Calculated properties

r2SCAN run on amorphous In₂O₃ (a-In₂O₃), In atom (bonded to 5 O; 3.75 Å from the defect) at interstitial H (charge +1; as a hydroxyl; nearest metals In at 2.6 Å, In at 2.7 Å, In at 2.7 Å, In at 2.9 Å and In at 2.9 Å) (remark: not checked against measurements; a learned potential made the glass; without the cell's charged background, about 0.2 eV higher per unit of positive charge; with the core hole its sign may differ) finished: In 1s BE shift (initial state only) vs. mean In BE of the defect-free film = 0.00 eV, In 1s binding energy shift in the initial-state approximation, relative to the same atom without the defect = 0.09 eV
BEEF-vdW on rev-vdW-DF2 geometries run on bare rutile TiO2(110), ordered monolayer of the thiol C6H5F9S (R-SH → RS* + H*, R = 1H,1H,2H,2H-perfluorohexyl, H* on a surface anion) (remark: this kind of calculation missed its lab check; sensitive to the slab's thickness; at one density or more, protons moved, so the layer isn't quite the equation's product) finished: SAM packing density with the lowest energy per adsorbate (2.09 vs 2.61 vs 3.49) = 2.09 molecules/nm²